Simulation summary

crystal, space group, system, theory, remark, ⟨m_e*⟩ (G₀W₀) [m0], direction-averaged hole mass from G0W0 [m0]
Sr₄Sm₄Ga₃AlO₁₆, P1̄, "start: r²SCAN, carriers: both", "G0W0@r2SCAN, with spin-orbit coupling where it matters, averaged at 300 K, over all directions", without spin-orbit coupling, 0.63, 2.07